MoVB4 (Immm); optB88-vdW (remark: doubtful: it includes the strain energy of another functional's geometry); formation energy per atom -0.46 eV atom⁻¹
ScNiSi (P-62m); DFT-PBEsol; second-order elastic constant C33 214.7 GPa; second-order elastic constant C44 101.5 GPa; isotropic Poisson ratio (VRH) 0.264; polycrystalline longitudinal sound velocity 7.056 km/s; polycrystalline transverse sound velocity 3.995 km/s; elastic Debye temperature θD 546.0 K
δ′-dititanium nitride (I4_1/amd), +2% biaxial strain in the (001) plane, other dimensions held; MN15-L; calculated bandgap 0.00 eV
In3GaSbAs3 (Amm2), +3.6% biaxial strain in the (100) plane; SevenNet-0 (machine-learned potential); E(ε) − E(0) 16.48 meV atom⁻¹; avg. in-plane stress (+ = tension) 2.408 GPa